beta-Ga2O3 in C2/m, Ca on Ga's site, charge 0, spin 1/2, on the Ga site with 6 O at a mean 2.00 Å, about C1 symmetry, nucleus: Ga with 6 O at 1.93 to 2.08 Å, 3.51 Å from the atom with the most spin
functional: DD-PBE0 on HSE06 geometries
CQ(⁶⁹Ga): 8.26 MHz
spin density integrated over the atom's Voronoi cell: -0.001 electrons

wurtzite GaN in P63mc, No. 186, missing N atom next to Ca substituting for Ga, charge +1, spin 1/2, about Cs symmetry, nucleus: Ga with 4 N at 1.92 to 1.99 Å, 5.31 Å from the atom with the most spin, mean of 2 alike
functional: DFT-HSE06
CQ(⁶⁹Ga): 17.7 MHz
asymmetry parameter η: 0.55
spin density integrated over the atom's Voronoi cell: 0.004 electrons
Ns↑ − Ns↓ in the atom's PAW sphere: 0.001 electrons
integrated p spin density inside the atomic PAW sphere: 0.002 electrons
d-projected spin magnetization within the atom's PAW sphere: 0.001 electrons